First-principles data

Al4MgGd5 in P4/mmm, No. 123 | r²SCAN | largest atomic magnetic moment: 7.34 μ_B | saturation magnetization: 0.00 T | absolute spin polarisation at the Fermi level: 0.00 % | energy advantage of parallel spin alignment over the best alternative arrangement: -54 meV per magnetic atom
SiAsS in P-1, No. 2 | r2SCANh | cell volume per atom: 24.7 Å3/atom
SrPtSi3 in I4mm, (100) surface | r²SCAN | surface energy σ: 0.96 J/m2
GaRh4Sc3(01-18) surface in R-3m, No. 166 | r²SCAN | surface energy σ: 1.75 J/m2
HoFe3Ge2 in Pnma | r²SCAN | cell volume per atom: 15.5 Å3/atom
Er5GeS4 in I4/m | r²SCAN | ΔHf: -2.06 eV/atom
RhSc8Gd7O16 in C2/m, No. 12 | r²SCAN | cell volume per atom: 17.1 Å3/atom
MnMoZr(110) surface in Cmcm, No. 63 | r²SCAN | surface energy σ: 2.01 J/m2